We ran DFT (PBEsol) on stage-1 LiC6 and found that its density of states within about 0.4 eV of the Fermi level is 0.155 states/eV per atom.

We ran DFT (r2SCAN) on substitutional Cd on the Cu site in orthorhombic Ca2CuGe (space group Amm2) (25% Cd doping) and found that its density of states within about 0.4 eV of the Fermi level is 0.582 states/eV per atom.

When tetragonal V4Zn5 (space group I4/mmm) is calculated with WC (remark: doubtful: the average over energy may be far from the value at the Fermi level itself, and can even change the other way), the density of states within about 0.4 eV of the Fermi level is 0.630 states/eV per atom.

We ran DFT (r2SCAN) on TiVSiGe (space group Pmm2) and found that its density of states within about 0.4 eV of the Fermi level is 0.589 states/eV per atom.

We ran DFT (PBEsol) on a neutral C monovacancy in rock-salt HfC (supercell of 32 atoms) and found that its density of states within about 0.4 eV of the Fermi level is 0.189 states/eV per atom.

When substitutional P on the S site (site 1 of 4) in monoclinic NbWS2Se2 (space group Pm) (25% P doping) is calculated with DFT (PBEsol) (remark: doubtful: the cells may differ in a second way, such as a distortion that only some of them made, so their differences needn't come from the stated change), the density of states within about 0.4 eV of the Fermi level is 0.492 states/eV per atom.

We ran DFT (r2SCAN) on a neutral Ta-on-Mo antisite in TaMoTe4 (space group P-6m2) (24-atom cell) (remark: doubtful) and found that its density of states within about 0.4 eV of the Fermi level is 0.556 states/eV per atom.

When substitutional Au on the Ni site in monoclinic CoPt2NiSi4 (space group Pm) (site fraction 1/4) is calculated with DFT (LDA), the density of states within about 0.4 eV of the Fermi level is 0.312 states/eV per atom.

When substitutional Co on the Pd site in full-Heusler LiPd2Ge (site fraction 1/16) is calculated with DFT (r2SCAN), the density of states within about 0.4 eV of the Fermi level is 0.393 states/eV per atom, the spin polarisation near the Fermi level is 0.29 %, the net spin moment of the cell is 2.222 μB and the largest spin moment on one atom is 1.692 μB.

We ran DFT (PBEsol) on hexagonal ZrOsP (space group P-62m) and found that its density of states within about 0.4 eV of the Fermi level is 0.469 states/eV per atom.

When substitutional Pd on the Co site in B2 CoFe (25% Pd doping) is calculated with revPBE (remark: doubtful), the density of states within about 0.4 eV of the Fermi level is 0.814 states/eV per atom and the spin polarisation near the Fermi level is -64.33 %.

We ran AM05 on substitutional Pt on the Pd site in cubic MnFePdSi (space group F-43m) (25% Pt doping) and found that its density of states within about 0.4 eV of the Fermi level is 0.503 states/eV per atom, its spin polarisation near the Fermi level is 40.14 %, its net spin moment of the cell is 19.85 μB and its largest spin moment on one atom is 3.108 μB.